* hexagonal VGaO₃(10-10) slab [P6₃/mmc, No. 194], d_slab = 5.5 Å: HSE06 hybrid DFT largest spin moment on one atom 1.616 μB
* TaTi4C5 [I4/m], (001) surface, 8.7 Å film: r2SCAN meta-GGA calculated band gap 0.00 eV
* sodalite-type tetracalcium trialuminate, Ti_Al defect, substitution level 1/12: WC net spin moment of the cell 0.915 μB, largest spin moment on one atom 0.735 μB
* Pd2AuAg2In2 [C2/m], (110) surface, 11.3 Å film: HSE06 hybrid DFT work function 4.04 eV
* V11Pt [Immm], (001) surface, 12.4 Å film: HSEsol density of states within about 0.2 eV of the Fermi level 0.809 states/eV per atom
* rhombohedral MnC₂O₆ [R-3, No. 148], 2D sheet, 4L: rVV10 electron affinity 6.25 eV
* hexagonal Ti₄GaSiC₂ [P-6m2, No. 187]: r2SCAN meta-GGA density of states within about 0.4 eV of the Fermi level 0.359 states/eV per atom
* orthorhombic CsRbAuP [Amm2, No. 38], Au_Cs⁰ defect, 32-atom cell, chemical potentials of the pure elements: r2SCAN meta-GGA formation energy 0.54 eV
* rhombohedral InGaNAs(11-20) slab [R3m, No. 160], d_slab = 3.7 Å: DFT (PBEsol) surface energy 0.30 J/m2
* tetragonal HfCo₄As₂ [P4₂/mnm, No. 136], Sn_As defect, substitution level 1/8: DFT (PBEsol) density of states within about 0.4 eV of the Fermi level 1.075 states/eV per atom, spin polarisation near the Fermi level -18.88 %, net spin moment of the cell 9.659 μB, largest spin moment on one atom 0.684 μB
* trigonal RaCa₂As₂(11-20) slab [P-3m1, No. 164], d_slab = 12.2 Å: HISS+SOC (remark: doubtful: it includes the strain energy of another functional's geometry) surface energy 0.73 J/m2
* tetragonal Na₄NpO₅ [I4/m, No. 87], F_O defect (6-fold site), substitution level 1/15: HSE06 hybrid DFT calculated gap between filled and empty levels 0.987 eV, net spin moment of the cell 4 μB, largest spin moment on one atom 1.717 μB
* orthorhombic MnFeNi₂(110) slab [Pmmm, No. 47], d_slab = 4.0 Å: DFT (PBEsol) (remark: not the ground state) calculated band gap 0.00 eV
* hexagonal EuHgPb [P6₃mc, No. 186]: DFT (PBEsol) calculated band gap 0.00 eV
* rhombohedral In₈P₃Sb₅ [R3m, No. 160], V_In⁰ defect (site 8 of 8), 48-atom cell, chemical potentials of the pure elements: AM05 (remark: doubtful: it includes the strain energy of another functional's geometry) formation energy 2.55 eV
* Mn2Co3Al [Cmmm], (010) surface, 11.9 Å film: HSE06 hybrid DFT density of states within about 0.2 eV of the Fermi level 0.403 states/eV per atom, spin polarisation near the Fermi level -23.51 %, largest spin moment on one atom 3.911 μB
* rhombohedral Sr₃CoRuO₆ [R-3c, No. 167]: DFT (PBEsol) (remark: doubtful: the run may have ended in a false, metastable or unconverged electronic or spin state) calculated gap between filled and empty levels 0.000 eV
* Mo2RhNi [Pmmm], (110) surface, 6.6 Å film: DFT-LDA density of states within about 0.2 eV of the Fermi level 1.175 states/eV per atom
* tetragonal RuCoNiAl₃ [P4mm, No. 99]: r2SCAN meta-GGA density of states within about 0.4 eV of the Fermi level 0.392 states/eV per atom
* tetragonal Mn₂GeSe₄(101) slab [I-42m, No. 121], d_slab = 5.1 Å: DFT (PBEsol) (remark: not the ground state) calculated band gap 0.16 eV
* monoclinic TlSO₂F [P2₁/m, No. 11]: DFT (PBEsol) (remark: doubtful) mean electron effective mass 1.66 m_e
* monoclinic HfZrS₃Te [P2/m, No. 10], Hfᵢ⁰ defect, 24-atom cell, chemical potentials of the pure elements: rVV10 formation energy -1.11 eV
* CaSn2Br6 [C2/m], sheet, 1 layer: r2SCAN-L calculated smallest direct gap 2.987 eV
* Ba₂NiF₆, (0001)-oriented slab, around 9 Å in thickness, indices relative to the ordered structure's axes, outermost Ba exchanged for Pb: rVV10 calculated band gap 2.02 eV
* orthorhombic Sc₆MnGa₅(001) slab [Immm, No. 71], d_slab = 6.9 Å: r2SCAN meta-GGA surface energy 1.34 J/m2
* trigonal KMnSbI₆ [P312, No. 149], Sb_I⁰ defect, 27-atom host supercell: r2SCAN meta-GGA (remark: doubtful: the run may have ended in a false, metastable or unconverged electronic or spin state) net spin moment of the cell 15 μB
* monoclinic Ga₄AlIn₃As₆Sb₂ [Cm, No. 8]: N12 (remark: doubtful: it includes the strain energy of another functional's geometry) energy of mixing from Ga2Al2As3Sb and Ga2In2As3Sb in the Cmm2 structure 6.619 meV/atom
* tetragonal FrLiZnPo₂ [I-4m2, No. 119]: DFT (PBEsol) volume 33.1 Å³/atom
* Sc3Pd2Zn3 [P-62m], neutral Zn interstitial, 24-atom cell, from the pure elements: r2SCAN meta-GGA formation energy -0.71 eV
* monoclinic Ni₃AgSn₂Sb(010) slab [Cm, No. 8], d_slab = 8.2 Å: DFT (PBEsol) density of states within about 0.2 eV of the Fermi level 0.656 states/eV per atom
* TaIr, (101)-oriented slab, ~11 Å slab cut parallel to the {210} planes of the cubic parent structure: DFT-LDA density of states within about 0.2 eV of the Fermi level 0.897 states/eV per atom
* orthorhombic V₂AuS₄ [Imm2, No. 44]: HSE12s calculated band gap 0.00 eV